First-principles data

| Formula | Space group | Case | expt. | Method | Remark | Calculated energy gap [eV] |
|---|---|---|---|---|---|---|
| Zn4ScCa | Pmmm, #47 | (001) plane strained biaxially by +1% | - | HSE | - | 0.00 |
| Mg4ZnO5 | I4/m | +1% biaxial strain in the (100) plane | - | HSE | - | 5.11 |
| Cu4PbSrO4 | I-4m2, #119 | - | - | r²SCAN | - | 1.58 |
| ZnRhSr2 | Amm2, #38 | - | - | HSE | - | 0.00 |
| Bi2Mn2Ca | P-3m1, #164 | - | - | HISS | not the ground state; doubtful | 0.40 |
| Zn3CdMg2Te6 | P3m1, #156 | - | - | GGA-PBEsol | - | 0.00 |
| YLa2Mg | P4mm, #99 | - | - | HSE | - | 0.00 |
| AlGa2ScN4 | Pmm2, #25 | - | - | HSE12s | - | 3.91 |
| Bi2MgO6 | P-31m, #162 | - | Bi2MgO6 (P42/mnm): optical gap = 1.61 eV (diffuse reflectance) | vdW-DF-C09 | - | 0.00 |
| Cu2Rb2SSe | Amm2, #38 | - | - | HISS | - | 3.06 |
| AgCuTlInS4 | I-4 | - | - | HSE | - | 0.61 |
| SrB2SiO6 | R-3, #148 | - | - | r²SCAN | - | 6.38 |